DFT results

| compound | symmetry | case | method | result |
|---|---|---|---|---|
| hafnium zirconate | Cmmm, orthorhombic | [100], [010] shear strain component = +2.25% | GGA-PBE | energy relative to the unstrained cell 0.826 meV/atom; shear stress 0.889 GPa |
| Sn3Ge3Si2 | P3m1 | -1% biaxial strain in the (11-20) plane | SevenNet-0 (machine-learned potential) | energy relative to the unstrained cell 1.099 meV/atom; mean in-plane stress, positive in tension -0.641 GPa |
| Si₉Ge₃N₁₆ | P1, triclinic | -0.5% (100) biaxial strain | GFN1-xTB (tight binding) | energy relative to the unstrained cell 0.567 meV/atom; mean in-plane stress, positive in tension -1.558 GPa |
| tetragonal barium dioxide | - | biaxially strained by +1.6% in the (100) plane, cell otherwise fixed | MACE-MPA-0 (machine-learned potential) | energy relative to the unstrained cell 5.172 meV/atom; mean in-plane stress, positive in tension 2.853 GPa |